DFT (r2SCAN) gives orthorhombic DyNiAl4 [Cmcm] a reflectivity (450 nm) of 58 %, a reflectivity (550 nm) of 57 %, a reflectivity (633 nm) of 56 % and a reflectivity (650 nm) of 56 %.
DFT (r2SCAN) predicts that orthorhombic Rh2ZnGa [Pmma] has a reflectivity (450 nm) of 50 %, a reflectivity (550 nm) of 51 %, a reflectivity (633 nm) of 49 % and a reflectivity (650 nm) of 49 %.
DFT (r2SCAN) predicts that tetragonal ScNiCu2 [I-4m2] has a reflectivity (450 nm) of 54 %, a reflectivity (550 nm) of 54 %, a reflectivity (633 nm) of 56 % and a reflectivity (650 nm) of 56 %.
DFT (r2SCAN) predicts that orthorhombic Ho2RuB6 [Pbam] has a reflectivity (450 nm) of 46 %, a reflectivity (550 nm) of 48 %, a reflectivity (633 nm) of 47 % and a reflectivity (650 nm) of 48 %.
DFT (r2SCAN) gives tetragonal Y3AuAl2 [P4/mmm] a reflectivity (450 nm) of 55 %, a reflectivity (550 nm) of 60 %, a reflectivity (633 nm) of 57 % and a reflectivity (650 nm) of 57 %.
DFT (r2SCAN) predicts that trigonal Li3TbBi2 [P-3m1] has a reflectivity (450 nm) of 45 %, a reflectivity (550 nm) of 42 %, a reflectivity (633 nm) of 46 % and a reflectivity (650 nm) of 47 %.
DFT (r2SCAN) gives tetragonal Nb14MoPt [P4/mmm] a reflectivity (450 nm) of 58 %, a reflectivity (550 nm) of 63 %, a reflectivity (633 nm) of 66 % and a reflectivity (650 nm) of 67 %.
DFT (r2SCAN) predicts that ScPd2Al [P4/mmm] has a reflectivity (450 nm) of 34 %, a reflectivity (550 nm) of 42 %, a reflectivity (633 nm) of 59 % and a reflectivity (650 nm) of 62 %.
DFT (r2SCAN) gives tetragonal Y2VRu5Si2 [P4/mbm] a reflectivity (450 nm) of 53 %, a reflectivity (550 nm) of 55 %, a reflectivity (633 nm) of 54 % and a reflectivity (650 nm) of 54 %.
r²SCAN+rVV10 gives orthorhombic BiAs3 [Pmm2] a reflectivity (450 nm) of 68 %, a reflectivity (550 nm) of 65 %, a reflectivity (633 nm) of 64 % and a reflectivity (650 nm) of 64 %.
DFT (r2SCAN) predicts that orthorhombic ordered Hf1.5Zr0.5Ni [Cmcm] has a reflectivity (450 nm) of 53 %, a reflectivity (550 nm) of 60 %, a reflectivity (633 nm) of 62 % and a reflectivity (650 nm) of 63 %.
DFT (r2SCAN) predicts that tetragonal Sr2CuAu4Sn3 [P-4m2] has a reflectivity (450 nm) of 59 %, a reflectivity (550 nm) of 62 %, a reflectivity (633 nm) of 57 % and a reflectivity (650 nm) of 57 %.